Calculated properties

r²SCAN+rVV10 run on MoTc intermetallic in P3̄m1, #164, (112̄1) slab finished: work function = 4.32 eV
HSE06+D3 run on ThSeS in F-43m finished: calculated least direct gap = 2.98 eV, density = 7.48 g/cm³, energy above competing phases = 161 meV/atom
hybrid DFT (HSE06) run on GaRuO4 in Cmmm finished: calculated band gap = 1.22 eV
DFT (r2SCAN) run on Re₄Al₇Ge (rhenium aluminum germanide) in P3₂12, #153 (remark: the magnetic order is undecided) finished: largest atomic moment = 0.12 μB, magnetisation = 0.04 T, size of the spin polarisation at Fermi level = 3 %, lead of parallel spins over the best other order = 1 meV per magnetic atom
DFT (r2SCAN) run on YIrH₆ (yttrium iridium hydride) in P3₂21, #154 finished: calculated band gap = 2.75 eV
DFT (r2SCAN) run on TiCuAl₂ intermetallic in P4/mmm, #123 finished: density = 4.75 g/cm³, energy above competing phases = -4 meV/atom, cohesive energy = 4.35 eV/atom, states at Fermi level = 0.43 per eV per atom
BEEF-vdW run on BaRe₂Os₂Si₄ (barium rhenium osmium silicide) in C2/m, #12 finished: density = 10.32 g/cm³, energy above competing phases = 141 meV/atom, states at Fermi level = 0.46 per eV per atom
hybrid DFT (HSE06) run on AgMgF₅ (silver magnesium fluoride) in C2/c, #15, wavelength: 193 finished: refractive index at 193 nm on HSE06's bands = 2.10, birefringence at 193 nm on HSE06's bands = 1.139